Simulation summary

Calculations on interstitial O in CoNi3Si4 (P21/m) with r2SCAN meta-GGA yield an O binding energy (one added atom) of 0.26 eV, a volume change on inserting one O atom of 7.9 Å3 and a change in total cell magnetisation on addition of one oxygen atom of 0.00 μ_B.
With r2SCAN meta-GGA, we obtain for the (113) surface of ScCoGa5 (P4/mmm) (no spin) a work function φ of 4.3 eV.
Calculations on the (221) surface of Pt5ZnAl2 (Cmmm) with learned potential, on a structure that it relaxed and DFT didn't yield a ML-potential ΔE_ads(CO) on the ML-relaxed, not DFT-relaxed, structure of -1.54 eV.
With r2SCAN meta-GGA, we obtain for the (0001) face of K6PdPb2 (R-3m) a work function φ of 1.8 eV.
With r2SCAN+rVV10, we obtain for AgZn2GaSe4 (I-42m) a surface energy of the most stable (001) termination of 0.564 J m-2.
With HSE06 hybrid DFT, we obtain for K2AuBi (Cmcm) a calculated direct band gap of 1.58 eV and a calculated energy gap including spin-orbit interaction of 1.32 eV.
Calculations on Zn2Sb2O7 (C2/c) with HSE06 hybrid DFT yield a calculated direct band gap of 3.54 eV and a calculated energy gap including spin-orbit interaction of 3.42 eV.
With r2SCAN meta-GGA, we obtain for gamma-molybdenum monocarbide a modulus of rigidity of 254 GPa and a Young modulus of 618 GPa.
Calculations on Li3W2N5 (I41) with an optimally tuned hybrid (PBE-based, with a spin-orbit correction) yield a calculated difference between the minimum direct gap and the fundamental gap with the optimally tuned hybrid functional of 0.05 eV.
Calculations on a neutral O vacancy in LiAlTiO4 (P4322) with r2SCAN meta-GGA yield a ΔM_tot per vacancy of 2 μ_B.
With r2SCAN meta-GGA, we obtain for a single oxygen impurity atom in HfTa2C2 (Immm) a solution energy of O on the C site of -3.48 eV, a solution energy of O on the C site at saturation of 2.34 eV and a relaxation volume of O on the C site of -2.3 Å3.
With r2SCAN+rVV10, we obtain for Ge4Te3Se (R3m) a V/N of 26 Å3/atom.
With r2SCAN meta-GGA, we obtain for the (110) surface of Y2PdAl (P4/mmm) a specific surface energy of 1.2 J m-2.
Calculations on Zn3Se2S (Cc) with HSE06 hybrid DFT yield a calculated direct band gap of 2.68 eV.
With the study of doping limits (r2SCAN, against HSE06's band edges), we obtain for YIn3N4 (Cm) an EC − EF at the n-type doping limit of -2.36 eV, a p-type pinning energy relative to the VBM of 0.57 eV and a higher of the two doping limits, each measured into the gap from its band edge of 0.57 eV.
Calculations on CuGa5Te8 (P-42m) with r2SCAN+rVV10 yield a modulus of rigidity of 23 GPa and a Young modulus of 57 GPa.
With DFT (PBEsol), we obtain for Hf3Al3C5 (P6_3/mmc) a ΔEf of -0.6 eV/atom.
Calculations on lanthanum stannate pyrochlore with a search for surface states (r2SCAN) (remark: a learned potential puts a cut that couldn't be used 0.37 J/m² lower) yield a calculated extent of unoccupied surface states into the band gap of 0.66 eV, a calculated in-gap extent of occupied surface states above the bulk VBM of 1.36 eV and a calculated total extent of surface states into the band gap of 2.02 eV.
With HSEsol, we obtain for MgGeTeO6 (P4_2nm) a calculated band gap Eg of 3.4 eV.
With r2SCAN meta-GGA, we obtain for Ca2SbH (P4/nmm) a density ρ of 3.69 g/cm³, an E_compound − E_competing phases of 20 meV per atom and a crystal binding energy relative to isolated atoms of 3.32 eV/atom.
With r2SCAN+rVV10, we obtain for PrNbO4 (praseodymium niobate) (C2/c) (remark: 4f moments left out) a net spin moment of 0.0 Bohr magnetons per atom.
Calculations on YRh2 (Fd-3m) with r2SCAN meta-GGA (remark: +3.29 eV and +3.88 eV on other faces) yield a difference in adsorption energies (C minus O) at the r²SCAN level of 3.171 eV.
Calculations on Fe3ZnC (R-3m) with r2SCAN meta-GGA yield a V/N of 11 Å3/atom.
Calculations on ThSbSe (P4/nmm) with r2SCAN meta-GGA yield a modulus of rigidity of 40 GPa and a Young modulus of 103 GPa.
With r2SCAN+rVV10, we obtain for As2P2S7 (P21/c) a modulus of rigidity of 6 GPa and a Young modulus of 16 GPa.
With r2SCAN meta-GGA, we obtain for a H_i center in ZrNi2Si3 (I4/mmm) a change in total cell magnetisation on addition of one hydrogen atom of 0.00 μ_B.
With r2SCAN meta-GGA, we obtain for Sc2AlSi2 (P4/mbm) a crystal elongation from the Wulff construction of 1.22, an equilibrium crystal shape (ECS) flatness of 1, a surface area fraction of the dominant form on the equilibrium crystal shape of 37 %, an average surface energy of the equilibrium crystal shape of 1.37 J m-2, a formation energy ΔEf for a 5 nm crystallite of -0.551 eV/atom and a Wadell sphericity of the Wulff polyhedron of 0.95.
Calculations on the (211) face of B2 IrAl (Pm-3m) with DFT (PBEsol) yield a specific surface energy of 2.4 J m-2.
Calculations on CaAgAsO4 (Cmcm) with r2SCANh yield a calculated band gap Eg of 2.8 eV.
Calculations on Sc2Ti2O7 (I-4) with HSE06 hybrid DFT yield a calculated band gap Eg of 4.4 eV.
With r2SCAN meta-GGA, we obtain for MnAl2 (I4/mmm) a mean E_vac for a set of vacancies of 0.91 eV.
Calculations on HfMnGe (Pnma) (elements: metals) with r2SCAN meta-GGA yield a formation energy of the most stable exchange antisite pair of 2.42 eV.